DFT results

formula; symmetry; case; functional; remark; result
In2NP; P3m1; at p = 1.5 GPa; GGA-PBEsol; -; V/N 19.7 Å^3/atom
β-PdCu; -; (111)-plane biaxial strain: -0.5%; r2SCAN meta-GGA; without LO-TO splitting; highest phonon wavenumber at q = 0 (without LO–TO splitting) 219 cm^-1
NbSnS4; P2/m; -; optB88-vdW; -; V/N 22.3 Å^3/atom
ZnCd3SSeTe2; Cm; -; HSE06 hybrid DFT; -; "frequency of the highest optical mode at Γ in the computed cell 264.7 cm^-1; ΔE_mix vs. I-42m Cd4SSeTe2 and I-42m Zn4SSeTe2 3.693 meV/atom"
Sn2AsS; R-3m; -; BEEF-vdW; -; V/N 25.3 Å^3/atom
YAgO2; P2/m; -; HSE06 hybrid DFT; -; m_e* 0.42 m_e
Cu2CrAlO4; C2/m; -; HSEsol; -; max. atomic spin moment m_s 2.828 μB
RbAu2PS4; I222; -; HSE06 hybrid DFT; -; calculated direct gap E_g,dir 2.978 eV